α-cristobalite SiO2(101) with 4.9 single silanols per nm², C atom (in C7H19HfN2O; bonded to 3 H and N; 3.1 Å above the adsorbate-free surface's top heavy atom) of the adsorbed product of the step O-Hf(NEtMe)3* + MeOH → O-Hf(NEtMe)2(OMe)* + HNEtMe (earlier: Hf(NEtMe)4 binds at O-H and loses NEtMe as HNEtMe), coverage 0.61 per nm²
functional: HSE06 ΔSCF on r2SCAN+rVV10 geometries
remark: not checked against measurements; the product may have lower forms
EB(C 1s) − EB(C 1s of C bonded to 3 H and one N in gaseous TEMAH): 0.36 eV

gas-phase dissociative electron attachment e⁻ + MeCp → C5H4 (SMILES [C]1C=CC=C1) + CH3⁻, parent molecule: methylcyclopentadienyl radical
functional: r2SCAN-D4//ωB97X-D3(BJ)
remark: not checked against measurements
reaction threshold energy from thermochemistry at 0 K: 4.34 eV

[MoO2(PO4)(OH)(H2O)]²⁻ anion in water, distorted octahedral, singlet, ligand bound by 2 phosphoryl O; ligand, in any protonation state: phosphate
functional: B3LYP-D4/C-PCM with no outer waters
shortest bond length from Mo to the ligand's phosphoryl O: 2.006 Å
longest bond length from Mo to the ligand's phosphoryl O: 2.148 Å
shortest bond length from Mo to oxo: 1.706 Å
longest bond length from Mo to oxo: 1.722 Å
d(Mo–OH): 1.923 Å
bond length R(Mo–OH₂): 2.578 Å

free pair of neutral scandium and tantalum atoms, lowest electronic state found, spin-unrestricted
functional: scalar-relativistic r2SCAN
number of spin-up minus spin-down electrons with the atoms 0.3 Å apart: 0.00
number of spin-up minus spin-down electrons with the atoms 0.35 Å apart: 0.00
number of spin-up minus spin-down electrons with the atoms 0.4 Å apart: 0.00
number of spin-up minus spin-down electrons with the atoms 0.45 Å apart: 0.00
number of spin-up minus spin-down electrons with the atoms 0.5 Å apart: 0.00
number of spin-up minus spin-down electrons with the atoms 0.6 Å apart: 0.00

amorphous InGaZnO4, Zn atom (bonded to 4 O; 3.80 Å from the defect) at interstitial H (charge -1; as a hydroxyl; nearest metals In at 2.5 Å, In at 2.5 Å, In at 2.6 Å, Zn at 2.9 Å and Ga at 3.1 Å)
functional: r²SCAN
remark: not checked against measurements; a learned potential made the glass; metals trap two of the electrons, and in HSE06 such forms are almost never as stable as charge +1; includes a lasting rearrangement of the glass; without the cell's charged background, about 0.2 eV higher per unit of positive charge; with the core hole its sign may differ
ΔEB(Zn 1s, initial state) with respect to the pristine-film Zn average: -0.07 eV
Zn 1s BE shift (initial state only, same atom, defective minus pristine): -0.03 eV

Cl⁻ production by DEA to gas-phase RhFCl2 with RhFCl as the neutral fragment
functional: CCSD(T)//ωB97X-D3(BJ)
remark: not checked against measurements
reaction threshold energy from thermochemistry at 0 K: -1.50 eV

β-Si3N4 (P6_3/m), C_N-V_N complex, charge -1, spin 1/2, on the N site with 3 Si at a mean 1.73 Å and the N site with 3 Si at a mean 1.74 Å, about Cs symmetry, nucleus: N with 3 Si at 1.72 to 1.77 Å, 4.22 Å from the atom with the most spin, mean of 2 alike
functional: DD-PBE0 on HSE06 geometries
isotropic part of the nitrogen-14 hyperfine tensor: 8.56 MHz
nitrogen-14 anisotropic hyperfine parameter (A∥ − a)/2: 1.22 MHz
¹⁴N nuclear quadrupole coupling constant: -2.37 MHz
Voronoi atomic spin population ρ: 0.025 electrons

ZrO2, tetragonal, S.G. P42/nmc, 3.12% of cation sites occupied by Si, stress-free, one quasi-random Zr31SiO64 cell
functional: r²SCAN
remark: not checked against measurements
orientationally averaged ε∞: 5.03